Task: estimate the HSE result for S<sub>Se</sub> in Y<sub>6</sub>P<sub>3</sub>TeSe<sub>2</sub> (space group P-1, no. 2) (1-in-6 replacement).
Answer: density of states within about 0.4 eV of the Fermi level 0.281 states/eV per atom

Task: estimate the r2SCAN-L result for In<sub>2</sub>FeTi<sub>6</sub> (space group P-62m, no. 189).
Answer: density of states within about 0.4 eV of the Fermi level 1.199 states/eV per atom

Task: estimate the GGA-PBEsol result for Cu<sub>3</sub>Ni<sub>2</sub>Mg (space group P6/mmm, no. 191).
Answer: density of states within about 0.4 eV of the Fermi level 0.717 states/eV per atom

Task: estimate the LDA result for Y<sub>25</sub>Sb<sub>5</sub>Se<sub>18</sub>Cl<sub>2</sub> (space group P1, no. 1) (middle pair).
Answer: density of states within about 0.4 eV of the Fermi level 0.505 states/eV per atom